Computed values

ZrN (Fm-3m), biaxial tension, εxx = εyy, σzz = 0, z ⊥ (110) by DFT (r2SCAN) (remark: past the first instability in r2SCAN) => minimum acoustic tensor eigenvalue ρv² under 10% biaxial strain 51.6 GPa, minimum acoustic tensor eigenvalue ρv² under 12% biaxial strain 27.8 GPa, minimum acoustic tensor eigenvalue ρv² under 20% biaxial strain -83.4 GPa